HISS + transition-state theory with r²SCAN prefactors predicts that an O vacancy holding one H in amorphous InGaZnO4 (cooled at 3 K/ps) (mean over sites) (remark: a learned potential made the glass; not checked against measurements; in r2SCAN it would probably ionise first at some sites) has a log10 of the lowest-barrier hop's rate per second (charge +1, from H on metal to a hydroxyl, at 100 °C) of -6.5, a log10 of the lowest-barrier hop's rate per second (charge +1, from H on metal to a hydroxyl, at 250 °C) of -0.8 and a log10 of the lowest-barrier hop's rate per second (charge +1, from H on metal to a hydroxyl, at 400 °C) of 2.4.